At the rev-vdW-DF2 level, the band of the antisymmetric Hf-N stretch of N bonded to two C and Hf (mixed with the rock of CH3 bonded to N; symmetric N-C stretch of CH3 bonded to N; one mode per cell) at the reacting site after the step Zn-O-H* + Hf(NMe2)4 → Zn-O-Hf(NMe2)3* + HNMe2 (earlier: ZnMe2 binds at O-H and loses Me as CH4, then H2O replaces the grafted group's Me with OH, releasing CH4) on (101) surface of α-cristobalite SiO₂ with 4.9 Q³ silanols/nm² (supercell cross-section 1.6 nm²) (remark: the product may have lower forms) shows an average length of the stretching bonds of 2.031 angstrom.